Calculated properties

| Crystal | Case | Theory | Remark | Electronic density of states near the Fermi level (within about 0.4 eV) [states/eV per atom] |
|---|---|---|---|---|
| 1T-niobium diselenide | Bi_Nb defect, 25% Bi substitution | LDA (VWN) | - | 0.428 |
| cubic Laves phase SrIr₂ | - | PBEsol | doubtful: the average over energy may be far from the value at the Fermi level itself, and can even change the other way | 0.958 |